Simulation summary

Task: estimate the r2SCAN-D4//ωB97X-D3(BJ) result for gaseous CoHCl2 (name: dichlorohydridocobalt) (remark: not checked against measurements).
Answer: vertical IE 9.78 eV, AIE (cation rearranges) 8.63 eV, VEA 2.43 eV and EA (adiabatic) 2.92 eV

Task: estimate the PBE0-D3(BJ)//ωB97X-D3(BJ) result for gaseous AsI2 (name: arsenic diiodide) (remark: not checked against measurements).
Answer: vertical IE 8.06 eV and IP_ad 8.05 eV

Q: What does B2GP-PLYP-D3(BJ)//ωB97X-D3(BJ) give for gaseous MgCl(NCO) (name: chloro(isocyanato)magnesium) (remark: not checked against measurements)?
A: The vertical IE is 10.94 eV, the IP_ad is 10.65 eV, the VEA is 0.49 eV, the EA (adiabatic) is 1.17 eV and the vertical detachment energy of the anion is 1.98 eV.

Q: What does B2GP-PLYP-D3(BJ)//ωB97X-D3(BJ) give for gaseous NbMe3 (name: trimethylniobium) (remark: not checked against measurements)?
A: The vertical IE is 6.88 eV, the IP_ad is 6.33 eV, the VEA is 0.38 eV, the EA (adiabatic) is 0.66 eV and the vertical detachment energy of the anion is 0.88 eV.

Task: estimate the ωB97M-V//ωB97X-D3(BJ) result for gaseous TaF2Cl2 (name: dichlorodifluorotantalum) (remark: not checked against measurements).
Answer: vertical IE 8.34 eV, IP_ad 7.45 eV, VEA 1.01 eV, EA (adiabatic) 2.02 eV and vertical detachment energy of the anion 2.85 eV

Task: estimate the CCSD(T)//ωB97X-D3(BJ) result for gaseous CH2Ph (name: benzyl radical) (remark: not checked against measurements).
Answer: vertical IE 7.21 eV, VEA 0.80 eV and vertical detachment energy of the anion 0.93 eV

Q: What does ωB97M-V//ωB97X-D3(BJ) give for gaseous SnF(OH) (name: fluoro(hydroxo)tin) (remark: not checked against measurements)?
A: The vertical IE is 10.64 eV, the IP_ad is 10.23 eV, the VEA is 0.57 eV, the EA (adiabatic) is 0.76 eV and the vertical detachment energy of the anion is 0.88 eV.

Task: estimate the r2SCAN-D4//ωB97X-D3(BJ) result for gaseous NiOBr (name: bromooxonickel) (remark: not checked against measurements).
Answer: vertical IE 10.47 eV, AIE (cation rearranges) 10.24 eV, VEA 3.23 eV, EA (adiabatic) 3.20 eV and vertical detachment energy of the anion 3.31 eV